Simulation summary

Compound, Space group, Case, Functional, Remark, Net spin moment of the cell [μB], Largest spin moment on one atom [μB]
Tl5RbCl5Br, "Pmmm, no. 47", "neutral missing chlorine atom (v_Cl) (site 1 of 3), periodic cell with 24 atoms", DFT-r2SCAN, doubtful, 0.111, 0.006
InBF4, "Pnma, no. 62", "selenium-for-fluorine substitution (Se_F) (site 3 of 3), 1/16 substitution", optB86b-vdW, doubtful, 0.499, 0.189
ScGaAl2O6, "R3, no. 146", "germanium-for-aluminum substitution (Ge_Al) (site 2 of 2), 1/8 substitution", AM05, -, 0.929, 0.189
Sn2S3Te, "Ima2, no. 46", "antimony-for-tin substitution (Sb_Sn) (next to 4 S and 2 Te), 1/8 substitution", DFT-PBE, doubtful, 0.117, 0.031
spinel ZnGa2O4, "Fd-3m, no. 227", "neutral missing zinc atom (v_Zn), periodic cell with 28 atoms", SCAN, -, 2, 0.434
Sc2GaAlO6, R3, "neutral Sc vacancy (site 2 of 2), 40-atom cell", DFT-PBE, -, 3, 0.423
GeSiO4, Cmmm, "N substituting for O (next to 1 Ge and 2 Si), 1 in 16", DFT-PBEsol, doubtful, 1, 0.294
Zn2SSe, "P3m1, no. 156", "gallium-for-zinc substitution (Ga_Zn) (next to 3 S and 1 Se), 1/18 substitution", DFT-r2SCAN, -, 0.926, 0.219